| formula | symmetry | system | method | calculated band gap E_g [eV] |
|---|---|---|---|---|
| F1 Zn12 Zr12 | F-43m | no spin | r²SCAN | 0.0 |
| antiperovskite Ca3SnN | - | - | HSE | 0.0 |